At the HSE06 ΔSCF on r2SCAN geometries level, an O atom (neighbours Ga at 1.80 Å (which has 3 O), Zn at 1.93 Å (4 O), Zn at 1.95 Å (4 O); 2.88 Å from the defect) at an O vacancy holding two H (charge 0; as two H on metals; the missing O was bonded to 2 Ga and 1 Zn; nearest metals Ga at 1.7 Å, Ga at 1.9 Å, Zn at 3.4 Å, In at 3.9 Å and Ga at 4.1 Å) in low-density amorphous InGaZnO$_{4}$ (5.24 g/cm³) (remark: not checked against measurements; a learned potential made the glass) shows a core-electron binding energy shift ΔCEBE of O 1s from the O mean in the defect-free film of -0.35 eV.